{"compound": "β-trisilicon tetranitride", "system": "Sn incorporated on the Si sublattice, charge -1, spin 1/2, about Cs symmetry, nucleus: N with 3 Si at 1.74 to 1.77 Å, 3.03 Å from the atom with the most spin", "method": "DD-PBE0 on HSE06 geometries", "remark": "this charge is never the stable one", "isotropic ¹⁴N hyperfine coupling a [MHz]": 3.71, "axial ¹⁴N hyperfine coupling b (A∥ = a + 2b) [MHz]": 1.17, "quadrupole coupling eQVzz/h of ¹⁴N [MHz]": -2.48, "net spin on the atom (in its Voronoi cell) [electrons]": 0.047}
{"compound": "Si2N2O (disilicon dinitride oxide)", "space_group": "Cmc21", "system": "Cu incorporated on the Si sublattice, charge -1, spin 1, about C1 symmetry, nucleus: N with 2 Si at 1.69 Å and 1 Cu at 1.89 Å, 1.89 Å from the atom with the most spin", "method": "DD-PBE0 on HSE06 geometries", "isotropic ¹⁴N hyperfine coupling a [MHz]": 23.4, "axial ¹⁴N hyperfine coupling b (A∥ = a + 2b) [MHz]": 6.51, "quadrupole coupling eQVzz/h of ¹⁴N [MHz]": -2.21, "net spin on the atom (in its Voronoi cell) [electrons]": 0.309}
{"compound": "hexagonal gallium mononitride", "system": "Ga monovacancy complexed with a N monovacancy, charge +1, spin 1/2, about C1 symmetry, nucleus: N with 4 Ga at 1.95 Å, 2.98 Å from the atom with the most spin", "method": "r2SCAN on HSE06 geometries", "remark": "in a test radical the isotropic part was over 25% off the all-electron value", "isotropic ¹⁴N hyperfine coupling a [MHz]": 4.72, "axial ¹⁴N hyperfine coupling b (A∥ = a + 2b) [MHz]": 2.37}
{"compound": "alpha-aluminum(III) oxide", "space_group": "R-3c", "system": "N incorporated on the O sublattice, charge +2, spin 1/2, about C1 symmetry, nucleus: N with 1 O at 1.44 Å and 3 Al at 1.96 to 2.11 Å, part of the defect and with the most spin", "method": "DD-PBE0 on HSE06 geometries", "isotropic ¹⁴N hyperfine coupling a [MHz]": 33.8, "axial ¹⁴N hyperfine coupling b (A∥ = a + 2b) [MHz]": 40.4, "quadrupole coupling eQVzz/h of ¹⁴N [MHz]": -7.82, "net spin on the atom (in its Voronoi cell) [electrons]": 0.751}
{"compound": "wurtzite AlN", "space_group": "P63mc", "system": "P on N's site, charge +1, spin 1/2, about C3v symmetry, nucleus: N with 4 Al at 1.88 to 1.91 Å, 3.15 Å from the atom with the most spin, mean of 3 alike", "method": "DFT-HSE06", "isotropic ¹⁴N hyperfine coupling a [MHz]": 4.21, "axial ¹⁴N hyperfine coupling b (A∥ = a + 2b) [MHz]": 2.40, "quadrupole coupling eQVzz/h of ¹⁴N [MHz]": 0.21, "field-gradient asymmetry η": 0.75, "net spin on the atom (in its Voronoi cell) [electrons]": 0.044, "net s spin on the atom (in its PAW sphere) [electrons]": 0.002}
{"compound": "c-boron nitride", "system": "C incorporated on the B sublattice, charge 0, spin 1/2, about C3v symmetry, nucleus: N with 4 B at 1.55 to 1.56 Å, 3.75 Å from the atom with the most spin, mean of 3 alike", "method": "r2SCAN on HSE06 geometries", "remark": "this charge is never the stable one; in a test radical the isotropic part was over 25% off the all-electron value", "isotropic ¹⁴N hyperfine coupling a [MHz]": 6.09, "axial ¹⁴N hyperfine coupling b (A∥ = a + 2b) [MHz]": 0.28}